Simulation summary

PtNi$_2$CoAl$_2$ (P4mm) by WC → net magnetic moment μ 0.23 Bohr magnetons per atom
MnFe$_2$Co$_9$ (P4/mmm) by MEAM (force field) → atomic volume 11.3 A^3/atom
β-cobalt metal by LDA → net magnetic moment μ 1.55 Bohr magnetons per atom; vs experimental value: saturation moment per atom = 1.7 μB (close-packed cubic)
HfW2S3Se3, sheet by LDA (remark: doubtful) → electron affinity χ 5.53 eV